[HISS] manganese iodide (MnI4) (P-1), neutral Mn_{i} defect, 30-atom simulation cell (remark: doubtful: the k-mesh, or the interpolation on it, may be too coarse): calculated gap between the highest occupied and lowest unoccupied levels = 0.119 eV